DFT results

Crystal	System	Method	Remark	Result
monoclinic Hf0.5Zr0.5O2, space group P21/c, doped with magnesium (6.25% of cation sites) and containing 3.12% compensating oxygen vacancies	polar-phase (111) in-plane lattice, ε_∥ = +2%, this phase in its lowest-energy epitaxial orientation, single quasirandom Hf15Zr15Mg2O62 supercell	DFT (LDA)	not checked against measurements	orientationally averaged static dielectric constant, clamped cell 19.4; strain-clamped static relative permittivity normal to the film, long axis at about 55° and twofold axis at about 55° to the normal, which lies in the obtuse angle 19.0; mean optical dielectric constant 5.13; lowest principal clamped static permittivity ε^S 16.9; intermediate principal value of the clamped static dielectric tensor 19.8; highest principal static k value at fixed strain 21.4
monoclinic ZrO2, space group P21/c, doped with lanthanum (6.25% of cation sites) and containing 1.56% compensating oxygen vacancies	polar-phase (111) in-plane lattice, ε_∥ = 0%, this phase in its lowest-energy epitaxial orientation, single quasirandom Zr30La2O63 supercell	DFT-PBEsol	not checked against measurements	orientationally averaged static dielectric constant, clamped cell 23.1; strain-clamped static relative permittivity normal to the film, long axis at about 55° and twofold axis at about 55° to the normal, which lies in the obtuse angle 24.8; mean optical dielectric constant 5.50; lowest principal clamped static permittivity ε^S 21.2; intermediate principal value of the clamped static dielectric tensor 22.8; highest principal static k value at fixed strain 25.4
polar orthorhombic (Pca21) HfO2 with La on 18.8% of the cation sites and compensating vacancies on 4.69% of the O sites	zero pressure, one Hf26La6O61 SQS	DFT-HSE06	the polar phase is strongly distorted	orientationally averaged static dielectric constant, clamped cell 22.7; static k value along the long a-axis at fixed strain 21.9; low-frequency dielectric constant along [010], clamped cell 22.1; ε_33^S (static, polar axis c) 24.2
TiO2 (anatase, 8 f.u.) with 4 of the Ti sites occupied by Al and 2 of the O sites vacant	lowest in energy of the arrangements tried, relaxed to σ_ij = 0, P1 space group, ideal anatase frame with a ≤ b, one domain, fixed-strain response at 0 K	DFT-PBEsol	the same calculation in r2SCAN+rVV10 missed its lab check; the anatase cell is probably only metastable; the anatase cell is partly reconstructed	mean static relative permittivity 15.3; a-axis static dielectric constant 11.4; ε_b(0) 17.9; ε_c(0) 16.5
layer-doped Pca21 HfO2 (Al cation fraction 12.5%, adjacent cation planes parallel to the ab plane filled in succession, charge compensated by vacancies on 3.12% of the O sublattice)	Hf28Al4O62 supercell, zero stress	DFT-r2SCAN	-	orientationally averaged static dielectric constant, clamped cell 22.2; static k value along the long a-axis at fixed strain 18.8; low-frequency dielectric constant along [010], clamped cell 24.4; ε_33^S (static, polar axis c) 23.4
monoclinic (P21/c) Hf0.5Zr0.5O2 with Mg on 3.12% of the cation sites and compensating vacancies on 1.56% of the O sites	clamped to the polar phase's (001) plane at -1% biaxial strain, in its own lowest orientation, one quasi-random Zr16Hf15MgO63 cell	DFT-PBEsol	not checked against measurements	orientationally averaged static dielectric constant, clamped cell 18.6; out-of-plane static dielectric constant (constant strain, long axis parallel to the film normal, twofold axis perpendicular to it) 15.8; mean optical dielectric constant 5.08; lowest principal clamped static permittivity ε^S 15.5; intermediate principal value of the clamped static dielectric tensor 19.7; highest principal static k value at fixed strain 20.6
monoclinic Hf0.5Zr0.5O2, space group P21/c, doped with gallium (12.5% of cation sites) and containing 3.12% compensating oxygen vacancies	zero pressure, one Hf14Zr14Ga4O62 SQS	r²SCAN+rVV10	-	orientationally averaged static dielectric constant, clamped cell 17.8; lowest principal clamped static permittivity ε^S 15.6; intermediate principal value of the clamped static dielectric tensor 18.1; highest principal static k value at fixed strain 19.8
polar orthorhombic (Pca21) Hf0.5Zr0.5O2 with Ti on 6.25% of the cation sites	(001) film at -2% biaxial strain, one quasi-random Hf15Zr15Ti2O64 cell	DFT-r2SCAN	not checked against measurements	orientationally averaged static dielectric constant, clamped cell 23.8; out-of-plane static dielectric constant at fixed strain 25.4; mean optical dielectric constant 5.01; static k value along the long a-axis at fixed strain 20.8; low-frequency dielectric constant along [010], clamped cell 25.0; ε_33^S (static, polar axis c) 25.4